Crystal, Method, Remark, Thermodynamic energy threshold E_thr at 0 K [eV]
the gas-phase dissociative electron attachment e⁻ + Ti(NH2)2(NMe2)2 → Ti(NH2)(NMe2)2⁻ + NH2, B2GP-PLYP-D3(BJ)//ωB97X-D3(BJ), not checked against measurements; a ground state's spin is unsure, 3.99